DFT results

Sc8Si3Te4Se [R-3m, #166], W(Sc) center (next to 3 Si and 3 Te), substituted fraction x = 1/16 | rev-vdW-DF2 | electronic density of states near the Fermi level (within about 0.4 eV): 0.424 states/eV per atom
ScAl2Te4 [Imma, #74] | PET-MAD-S 1.6 (machine-learned potential) | bulk modulus K: 48 GPa
InGa3PSb3 (010) surface [P1, #1], 4.3 Å slab | DFT-PBEsol | γ_surf: 0.42 J/m2
W6PtNi [P4/mmm, #123], Fe(Ni) center, substituted fraction x = 1/4 | DFT-r2SCAN (remark: doubtful) | total magnetization of the cell: 2.778 μB
EuBrI [Pnma], S substituting for Br, 1 in 8 | DFT-PBEsol | total magnetization of the cell: 55 μB | maximum local spin moment: 6.843 μB
MgCd2S3 (100) surface [Cmc2_1, #36], 18.4 Å slab | r2SCAN+D3(BJ) | γ_surf: 0.59 J/m2
BiIn3Te6 [P2_1/m, #11], two-dimensional crystal, number of layers: 2 | DFT-r2SCAN | ionization potential (IP): 4.57 eV
ZrNiSi [P4/nmm, #129], Al(Ni) center, substituted fraction x = 1/8 | SOGGA | substitution energy: 0.57 eV